Computed values

A vanadium-on-Pd substitution in kotulskite (palladium monotelluride) (#194) (1 in 16) was studied in HSE06 hybrid DFT, where its total magnetic moment per cell equals 3.038 Bohr magnetons and its max. atomic spin moment ms equals 2.635 Bohr magnetons.
Within HSE06 hybrid DFT, Mg2Zr4In9Pb (Cm) (close pair) is found to have an electronic DOS in a window of about ±0.4 eV centered on the Fermi energy of 0.404 states/eV per atom.
Within HSE06 hybrid DFT, Se substituting for O in Bi2O2Te (I4/mmm) (1 in 10) (remark: doubtful: it includes the strain energy of another functional's geometry) is found to have a substitution energy E_sub of 2.8 eV.
The (110) facet of francium iridium fluoride Fr3IrF6 (#225) (13.6 Å film) was studied in r2SCAN meta-GGA (remark: doubtful: the cells may differ in a second way, such as a distortion that only some of them made, so their differences needn't come from the stated change), where its surface energy per unit area equals 0.2 J/m^2.
Fe_Zr (site 1 of 4) in zirconium telluride Zr5Te6 (#164) (1 in 15) was studied in HSE06 hybrid DFT, where its total magnetic moment per cell equals 2.417 Bohr magnetons and its max. atomic spin moment ms equals 3.015 Bohr magnetons.
the niobium iridium palladium silicide Nb2IrPdSi2 (#26) was studied in MACE-MPA-0 (machine-learned potential), where its E_f equals -0.8 eV/atom.
V_Cs^{0} in Cs2SiH6 (#225) (36-atom cell) was studied in DFT (PBEsol) (remark: doubtful: the moment doesn't fit the electron count, so bands are partly filled on this k-mesh), where its total magnetic moment per cell equals 0.779 Bohr magnetons and its max. atomic spin moment ms equals 0.023 Bohr magnetons.
The (100) surface of Ca2Pb (Pnma) (11.0 Å film) was studied in HSEsol (remark: doubtful: it includes the strain energy of another functional's geometry), where its surface energy per unit area equals 0.7 J/m^2.
intermetallic Ag9Ga2Sn16 (#107) (middle pair) was studied in DFT (PBEsol) (remark: doubtful), where its pair binding energy (negative = bound) equals -0.028 eV.
Within SevenNet-l3i5 (machine-learned potential), Hf3N2 (R-3c) is found to have an E_f of -1.4 eV/atom.
intermetallic Mn4AlZn3 (#139) was studied in PBEsol+DMFT, where its largest persistent d-electron local moment in the paramagnet equals 3.034 Bohr magnetons and its largest equal-time local magnetic moment of any d shell equals 3.283 Bohr magnetons.
a (100)-oriented Cu2AlBSe4 surface (#82) (5.4 Å film) was studied in r2SCAN meta-GGA (remark: doubtful: the cells may differ in a second way, such as a distortion that only some of them made, so their differences needn't come from the stated change), where its surface energy per unit area equals 0.7 J/m^2.
Within SevenNet-l3i5 (machine-learned potential), Al_Sn in palladium tin phosphide Pd6Sn2P (#157) (1 in 12) is found to have a substitution energy E_sub of -1.0 eV.
Within r2SCAN meta-GGA, a (101)-oriented intermetallic Ti3Ni2 surface (#123) (8.7 Å film) is found to have a work function φ of 4.0 eV.
Within SCAN+rVV10, a (010)-oriented ordered In0.2Ga0.2Al0.6P surface (#44) (7.8 Å film) (remark: doubtful: it includes the strain energy of another functional's geometry) is found to have a surface energy per unit area of 1.0 J/m^2.
Within r2SCAN+D4, Cd_i^{0} in cadmium indium oxide Cd2In2O5 (#160) (36-atom cell, from the pure elements) is found to have a formation energy of 2.3 eV.
intermetallic Sr2AuAl (#160) was studied in DFT (PBEsol), where its electronic DOS in a window of about ±0.4 eV centered on the Fermi energy equals 0.835 states/eV per atom.
PdNiAuIn2 (P3m1) was studied in r2SCAN-L, where its electronic DOS in a window of about ±0.4 eV centered on the Fermi energy equals 0.473 states/eV per atom.
Within DFT (PBEsol), v_Mg^{0} in intermetallic Ca4MgSn3 (#15) (32-atom cell) is found to have an electronic DOS in a window of about ±0.4 eV centered on the Fermi energy of 0.705 states/eV per atom.
Within MACE-MPA-0+D3(BJ) (machine-learned potential), the (010) surface of KHO (P21/c) (3.9 Å film) is found to have a surface energy per unit area of 0.4 J/m^2.
Within r2SCAN+SOC, intermetallic Ca3Pd8Au (#8) is found to have an electronic DOS in a window of about ±0.4 eV centered on the Fermi energy of 0.541 states/eV per atom.
Within HSE06 hybrid DFT, v_Ca^{0} in calcium platinum silver germanide Ca2Pt3AgGe4 (#115) (30-atom cell) is found to have an electronic DOS in a window of about ±0.4 eV centered on the Fermi energy of 0.359 states/eV per atom.
Within DFT (PBEsol), Nb_Ru in B2 TiRu (#221) (6.25% Nb) is found to have an electronic DOS in a window of about ±0.4 eV centered on the Fermi energy of 0.434 states/eV per atom.
Nb_Mo^{0} (site 1 of 5) in Nb3Mo5CN7 (#6) (32-atom cell) was studied in HSE06 hybrid DFT, where its electronic DOS in a window of about ±0.4 eV centered on the Fermi energy equals 0.222 states/eV per atom.
Al_Pt (site 1 of 2) in a sheet of titanium tin platinum selenide TiSnPt2Se8 (1 in 6) was studied in DFT (PBEsol), where its work function φ equals 5.5 eV.
Within DFT (PBEsol), the strontium rhodium arsenide SrRhAs (#194) is found to have an electronic DOS in a window of about ±0.2 eV centered on the Fermi energy of 0.855 states/eV per atom, a Hill shear modulus of 26.23 GPa, a Young's modulus (Voigt–Reuss–Hill average) of 71.02 GPa, an elastic constant C11 of 155.6 GPa, an elastic constant C12 of 118.3 GPa and an elastic constant C13 of 41.73 GPa.
The (010) surface of CoPS (Pmn21) (17.5 Å film) was studied in r2SCAN meta-GGA, where its surface energy per unit area equals 1.6 J/m^2.
Within DFT (PBEsol), v_In^{0} (next to 4 P) in ordered In0.25Al0.75P0.625As0.375 (#156) (64-atom cell) (remark: doubtful: the moment doesn't fit the electron count, so bands are partly filled on this k-mesh) is found to have a total magnetic moment per cell of 0.778 Bohr magnetons and a max. atomic spin moment ms of 0.281 Bohr magnetons.
Cl_Se in RuAsSe (#14) (1 in 12) was studied in r2SCAN meta-GGA, where its unit cell dimension a equals 6.121 angstrom, its lattice parameter b equals 6.080 angstrom, its unit cell dimension c equals 6.172 angstrom, its ⟨dNN⟩ (dopant site, 4-fold coordination) equals 2.538 angstrom and its relative change in mean atomic volume equals 0.284 %.
Within r2SCAN meta-GGA, Rb_i^{0} in rubidium magnesium iridium chloride RbMgIrCl6 (#149) (27-atom cell, from the pure elements) is found to have a formation energy of -0.8 eV.
The (110) facet of silver manganese bromide AgMnBr3 (#12) (11.5 Å film) was studied in HISS, where its theoretical bandgap energy equals 4.4 eV.
The (001) facet of barium phosphide Ba2P (#227) (6.6 Å film) was studied in r2SCAN meta-GGA, where its mean nearest-neighbour (NN) spacing equals 3.096 angstrom, its slab thickness d between the centres of the outermost atoms equals 3.396 angstrom and its smallest interatomic separation equals 3.084 angstrom.